DFT results

CsCl-type AgLi, geometry optimized at the r²SCAN level; r²SCAN+SOC; v$_F$ (Fermi-surface average) 11.9 ×10⁵ m/s
3C-SiC (space group F-43m), In migration by the interstitial mechanism, path: the lowest for long-range travel, charge +3; DFT-PBEsol (remark: not checked against measurements); E$_{mig}$ 3.29 eV; pressure derivative of the migration barrier, dE_m/dP 2.3 Å³; lowest slope of migration energy vs. tensile biaxial strain in the (001) plane among hop orientations -126 meV/%; strain derivative of the migration barrier for biaxial strain in the (001) plane (tensile positive), maximum over orientations 1 meV/%; (∂E$_m$/∂ε)_min over orientations, uniaxial stress along [110], tension positive -164 meV/%; max. dE_m/dε over orientations (uniaxial stress ∥ [110], tensile ε > 0) 76 meV/%
gaseous Ge(tBu)Cl3; PBE0-D3(BJ); distance from the central Ge to the ligand C atom 1.963 Å; distance from the central Ge to the ligand Cl atom 2.142 Å; IAO charge on the central Ge 0.99 e; net Bader charge on the Ge center 1.80 e
SiClF adsorbed on the (111) facet of CoSi$_2$ with Si as the terminating layer; rev-vdW-DF2; q$_{Bader}$(ads) 0.05 e; ΔWF on adsorption, 1.12 nm² per adsorbate 0.14 eV; maximum harmonic vibrational wavenumber of the adsorbate 827 cm-1
methylated amorphous SiO2 (a model of SiOCH), with 2.8 Si-CH3 and 1.4 OH per nm², reaction O-H* + SiMe2(tBu)(NMe2) → O-SiMe2(tBu)* + HNMe2 (SiMe2(tBu)(NMe2) = (tert-butyl)(dimethylamino)dimethylsilane), 1.45 nm² cell; optB88-vdW//r²SCAN+rVV10 (remark: r2SCAN+rVV10 missed its lab check on barriers; one patch of a glass that a learned potential made; the slab may have a lower form); activation barrier from the adsorbed state 0.54 eV; apparent activation energy relative to the separated reactants -0.52 eV
rutile modification of TiO$_2$, (101) film strained 25% of the way to the lattice of RhO2, space group P21/c, the ideal rutile cell's axes, single domain at 0 K and fixed strain; DFT (LDA) (remark: the same calculation in r2SCAN+rVV10 missed its lab check; undoped rutile TiO2 comes out much too soft); through-thickness large-signal dielectric constant κ for a ±1 MV/cm field swing 231; out-of-plane induced polarization at 1 MV/cm 20.33 μC/cm2; out-of-plane W$_{st}$ at 1 MV/cm 9.25 J/cm³
low-density a-InGaZnO$_4$ model with ρ = 5.53 g·cm⁻³, O atom (bonded to 1 In, 1 Ga and 2 Zn; 3.12 Å from the defect) at interstitial H (charge +1; as a hydroxyl; nearest metals Zn at 2.4 Å, In at 2.6 Å, In at 2.7 Å, Ga at 2.9 Å and In at 3.4 Å); LAK on r²SCAN geometries (remark: such values missed their lab check; a learned potential made the glass; includes a lasting rearrangement of the glass); ¹⁷O NMR quadrupolar coupling parameter C_Q 3.75 MHz
SiO$_2$ on (001)-oriented Si with 1.5% compressive biaxial strain applied, Si atom (bonded to 4 O at 1.60 to 1.62 Å; 1.1 Å into the amorphous SiO2 from the interface) in a stack; PBEsol ΔSCF on HSE06 geometries (remark: atoms' shifts narrowly missed their lab check; one small model of the interface; the frozen core made Si's shifts 12% too large in test molecules; includes this model's interface dipole); ΔBE(Si 2p) vs. the mean in the Si interior 3.29 eV; Si 2p binding energy shift without final-state screening, measured from the average line inside the silicon 1.44 eV; Si 2p final-state shift vs. the mean BE inside the Si layer 1.85 eV
polar orthorhombic (Pca21) Hf0.5Zr0.5O2 with Sc on 6.25% of the cation sites and Ta on 6.25% of the cation sites, stress-free, one quasi-random Hf14Zr14Sc2Ta2O64 cell, uniform polarization reversal with the polar and spacer layers swapping roles; HSE06 on r²SCAN+rVV10 geometries (remark: another path to the same state is lower); calculated bandgap energy (at the transition state) 5.76 eV
the reaction Ir(acac)(CO)2* → Ir(CO)2* + acac* on Si-terminated IrSi(011) (axes b < a < c), acac: acetylacetonate; harmonic transition-state theory on RPBE//rev-vdW-DF2; base-10 logarithm of the forward reaction rate constant in s⁻¹ at 200 °C 13.0; base-10 logarithm of the forward reaction rate constant in s⁻¹ at 300 °C 13.1; base-10 logarithm of the forward reaction rate constant in s⁻¹ at 400 °C 13.1; base-10 logarithm of the per-site reverse rate constant in s⁻¹ at 300 °C and unit coverages 4.3; log10 of the reactive sticking probability at 300 °C -0.4
(Ba, Ta) co-doped anatase TiO$_2$ (1 Ba_Ti + 2 Ta_Ti in 16 f.u.), most stable configuration found, fully relaxed cell, P1 symmetry; r²SCAN+rVV10 (remark: not checked against measurements); average bond length at the Ti sites 1.931 Å; min. Ti bond length 1.690 Å; Ti effective coordination number 5.5; maximum Ti displacement from the ideal position 0.43 Å; average bond length at the Ta sites 1.976 Å; min. Ta bond length 1.873 Å
c-boron nitride, O$_{i}$, charge state +1, 1 unpaired electron, free-carrier scattering neglected, defect concentration 1 × 10²⁰ cm⁻³; r²SCAN + T-matrix and Boltzmann transport (remark: this method missed its lab check on dopants that give free carriers; the defect's scattering is probably a little low; leaves out scattering by the defect's spin or reorientation); average inverse phonon lifetime due to defects at 3 THz 0.13 ns⁻¹; average inverse phonon lifetime due to defects at 4 THz 0.43 ns⁻¹; average inverse phonon lifetime due to defects at 6 THz 2.8 ns⁻¹; average inverse phonon lifetime due to defects at 8 THz 15 ns⁻¹; average inverse phonon lifetime due to defects at 12 THz 130 ns⁻¹; average inverse phonon lifetime due to defects at 16 THz 120 ns⁻¹
N_O + H near the interface of amorphous HfO$_2$ on amorphous InGaZn$_4$O$_7$, in the amorphous InGaZn$_4$O$_7$, 6.7 Å away from interface 1; HISS (remark: one site in one model; includes a wider rearrangement of the stack; the passivant doesn't stay bonded at the defect; its depth differs with its charge; not checked against measurements); passivation energy with respect to molecular H$_2$ for E$_F$ at midgap of amorphous InGaZn$_4$O$_7$ (exothermic < 0) -1.96 eV
reaction MoCp2(NH)* + H* → MoCp(NH)* + CpH* on Mo/N-terminated β-Mo2N(001); harmonic transition-state theory on r²SCAN+rVV10//rev-vdW-DF2 (remark: the same calculation in rev-vdW-DF2 missed its lab check on barriers; a lower path, on which other bonds change too, may exist); base-10 logarithm of the per-site reverse rate constant in s⁻¹ at 300 °C and unit coverages -7.9
AlN in the wurtzite structure, (0001) film biaxially strained by -3%, P reversal in 48 f.u., lowest path found, path unconstrained; HSE06 on r²SCAN+rVV10 geometries; calculated bandgap energy (at the transition state) 5.53 eV
gas-phase reaction e + PClBr$_2$ → PBr$_2$ + Cl⁺ + 2e; PBE0-D3(BJ)//ωB97X-D3(BJ) (remark: not checked against measurements); thermochemical onset at 0 K 16.16 eV
gaseous ZrH2F, name: fluorodihydridozirconium; B2GP-PLYP-D3(BJ)//ωB97X-D3(BJ) (remark: not checked against measurements; a ground state's spin is unsure); adiabatic electron affinity E$_{ea}$ 0.67 eV; VDE (anion) 0.78 eV
an extra Cu atom in amorphous TaC, relaxed from the largest voids, mean over sites; RPBE on r²SCAN geometries (remark: not checked against measurements; a learned potential made the glass; the glass settled further at some sites); solution energy with bulk copper as the reference state 0.03 eV
one Cd atom on free-standing graphene with a Stone-Wales defect, adsorption minimum, periodically repeated 72-atom sheet; r²SCAN+rVV10 (remark: the atom heals the defect); work function of the atom-bearing side 4.39 eV
pristine (001) facet of monoclinic-phase HfO$_2$, ordered monolayer of the thiol C4H10S (R-SH → RS* + H*, R = butyl, H* on a surface anion), 2.53 molecules per square nanometre, with 2 in the computational cell; BEEF-vdW on rev-vdW-DF2 geometries (remark: not checked against measurements); energy of reaction per attached molecule starting from the unfunctionalised substrate and the gas (negative if downhill) -1.30 eV
an N dangling bond (backed by two Si) near the interface of Si3N4 on Si(001), 0.4 Å into the Si from interface 1, total charge 0, reaction: N• + H2 → N-H + H; HSE06 + transition-state theory with a kT/h prefactor (remark: one path at one site in one model; the released atom ends up bonded, not free; the reactants have a lower arrangement; not checked against measurements); base-10 logarithm of the zero-point-corrected forward rate in s⁻¹ at 125 °C 10.6; base-10 logarithm of the zero-point-corrected forward rate in s⁻¹ at 400 °C 11.8
reaction Al(N(CH3)2)(CH3)2* → Al(N(CH3)2)(CH3)* + CH3* on Mo(321); rev-vdW-DF2; Al–C distance in the transition state, breaking bond 2.46 Å; modulus of the imaginary harmonic frequency of the transition structure on a rigid slab 146 cm-1; q$_{ads}$(TS), net Bader charge -0.26 e; zero-point vibrational energy correction to the forward reaction barrier -0.03 eV
interstitial O at the (011) twin boundary of C54-TiSi$_2$, 0.88 at./nm² of solute, a < b < c; LAK + Landauer transport (remark: the same calculation in r2SCAN missed its lab check on pure metals' clean boundaries; may not be converged); impurity-induced excess boundary resistance (resistance × area) 0.217 fΩ m²; resistance–area product (RA) 1.03 fΩ m²; mean electron reflection probability 38.7 %; Landauer conductance per unit cross-sectional area 0.3771 ×10¹⁵ S/m²
a-Si$_3$N$_4$ surface bearing 4.3 NH$_2$ groups and 4.3 NH groups per nm², reaction N-H* + ZrCl4 → N-ZrCl3* + HCl, surface cell area 1.16 nm², p = 10 Pa; transition-state theory on HSE06-D3(BJ)//r²SCAN+rVV10 (remark: not checked against measurements; its edge-sharing tetrahedra may be unusually reactive; one patch of a glass that a learned potential made; the slab has a lower form; with estimated vibrations); Arrhenius activation energy for desorption of the gaseous product at 250 °C 0.41 eV; log10 of the desorption rate constant of the gaseous product in s⁻¹ at 250 °C 11.3
adsorbate-free GaN(11$\bar{2}$0), neutral In atom on Ga's site, 1.14 nm² surface cell; r²SCAN+rVV10 (remark: this method missed its lab check); segregation energy from the fifth atomic layer to the top atomic layer (negative if favourable) -0.28 eV; segregation energy from the fifth atomic layer to the second atomic layer (negative if favourable) -0.05 eV; segregation energy from the fifth to the third atomic layer (negative if favorable) -0.08 eV; segregation energy from the fifth atomic layer to the fourth atomic layer (negative if favourable) 0.03 eV
N$_2$* dissociation to 2 N* on NH/Ir(111) at a coverage of 7.8 NH/nm², surface cell area 1.03 nm²; optB88-vdW//rev-vdW-DF2 (remark: the same calculation in rev-vdW-DF2 missed its lab check on clean surfaces' barriers; the layer rearranges into a higher form than its reference, and a lower one may exist); transition-state energy relative to the adsorbed reactant 3.63 eV; reverse activation energy relative to the separately adsorbed products 1.85 eV; saddle-point energy with respect to the gaseous reactant 3.22 eV; change in transition-state energy from the clean surface, with both energies relative to the gas 1.28 eV
uncovered Cu(111) compared with a SiOCH surrogate, methylated amorphous SiO$_2$ carrying 2.8 Si-bound CH$_3$ and 1.4 OH per nm², initial uptake of TaCl5 after the inhibitor aniline (100 Pa; a layer with a one-molecule gap in each cell wherever it stays), precursor partial pressure 10 Pa; transition-state theory on optB88-vdW//r²SCAN+rVV10 (no better than guessing on published processes) (remark: r2SCAN+rVV10 missed its lab check on sticking probabilities; first steps on ideal surfaces, not a film's selectivity; one patch of a glass that a learned potential made; the limits are for a further step that takes 1 s or no time; the slab may have a lower form; this approach missed its lab check on selectivity; uptake on SiOCH is rough); lower bound on log10(r$_{uptake}$ on Cu(111) / r$_{uptake}$ on SiOCH) at 250 °C -4.2; lower bound on log10(r$_{uptake}$ on Cu(111) / r$_{uptake}$ on SiOCH) at 400 °C -6.0; lower bound on log10(r$_{uptake}$ on Cu(111) / r$_{uptake}$ on SiOCH) at 550 °C -7.1; upper limit of the log10 uptake-rate ratio Cu(111)/SiOCH at 250 °C 0.6; upper limit of the log10 uptake-rate ratio Cu(111)/SiOCH at 400 °C 1.3; upper limit of the log10 uptake-rate ratio Cu(111)/SiOCH at 550 °C 1.6
AuAl2 (space group Fm-3m), (100) surface, fluorite-type structure, 18.0 Å slab, relaxed in the 1×1 cell, cut between atomic planes 1.50 Å apart, with Al outermost on one side and Au on the other, on the side cut with Al outermost, for the Au atom 1.46 Å below the outermost atom; DFT-r2SCAN; outward displacement from the ideal bulk position 0.02 Å; lateral atomic relaxation from the bulk-truncated position 0.00 Å; partial charge from Bader analysis -3.70 e; nearest Au–Al separation 2.575 Å
rock salt ZnO with Mg on 33.3% of the cation sites, stress-free, one quasi-random Zn32Mg16O48 cell; DFT-r2SCAN (remark: not checked against measurements); lattice parameter a 4.247 Å
Si(111) with one H bonded to every outermost Si atom, etch step (*Si)GeBr3 + HF(g) → *SiH + GeBr3F(g) (HF breaking the last Ge-Si back bond), 1.15 nm² surface cell; r²SCAN+rVV10; zero-point energy correction to the activation barrier, relative to the adsorbed state -0.15 eV; ZPVE correction to the saddle-point energy relative to isolated reactants -0.10 eV; ΔZPE_ads (before reaction) 0.05 eV; ZPE(separated products) − ZPE(separated reactants) 0.00 eV
one Al atom filling a single Co vacancy 4.3 Å beneath the Co/Si-terminated (100) facet of CoSi; rev-vdW-DF2 (remark: this method missed its lab check on pure metals; the clean slab may be magnetic); E$_{sub}$ (Al from Al(s), Co to FM Co(s)) 1.65 eV
gaseous Si(nBu)Cl2, name: butyldichlorosilicon; binary-encounter-Bethe (BEB) theory on Hartree-Fock orbitals with an ωB97M-V threshold (remark: not checked against measurements); Maxwellian electron-impact ionization rate coefficient at T$_e$ = 2 eV 4.6e-16 m³/s; Maxwellian electron-impact ionization rate coefficient at T$_e$ = 3 eV 3.5e-15 m³/s; Maxwellian electron-impact ionization rate coefficient at T$_e$ = 5 eV 2.4e-14 m³/s; Maxwellian electron-impact ionization rate coefficient at T$_e$ = 10 eV 1.3e-13 m³/s